First-principles data

| Crystal | System | Functional | Remark | Result |
|---|---|---|---|---|
| low quartz (silica) | C_O–Sn_Si, charge -1, spin 1/2, about C1 symmetry, nucleus: O with 2 Si at 1.59 to 1.62 Å, 2.76 Å from the atom with the most spin | PBEsol on HSE06 geometries | - | isotropic ¹⁷O HFCC -4.67 MHz; anisotropic part b of the ¹⁷O hyperfine interaction (A∥ = a_iso + 2b) -1.52 MHz; quadrupolar coupling constant χ of oxygen-17 -4.80 MHz; integrated spin magnetization in the atom's Voronoi volume 0.009 electrons |
| neutral B atom interacting with a neutral Y atom in vacuum | lowest state identified, spin-unrestricted SCF | scalar-relativistic r2SCAN | - | ⟨S²⟩(R = 1.5 Å) 0.00; ⟨S²⟩(R = 1.6 Å) 0.00; ⟨S²⟩(R = 1.8 Å) 2.02; ⟨S²⟩(R = 2 Å) 6.00 |
| neutral As atom interacting with a neutral Hg atom in vacuum | lowest state identified, spin-unrestricted SCF | scalar-relativistic LDA | unlike r2SCAN's | net number of unpaired electrons at 0.35 Å 3; net number of unpaired electrons at 2.2 Å 1 |
| InGaZnO4 in the amorphous state | O atom (bonded to 1 In, 1 Ga and 2 Zn; to 1 In, 1 Ga and 1 Zn without the defect; 3.89 Å from the defect) at interstitial H (charge +1; as a hydroxyl; nearest metals Zn at 2.3 Å, In at 2.5 Å, In at 2.6 Å, Ga at 2.8 Å and Zn at 3.0 Å) | LAK on r2SCAN geometries | such values missed their lab check; a learned potential made the glass | ¹⁷O QCC (C_Q) -2.59 MHz |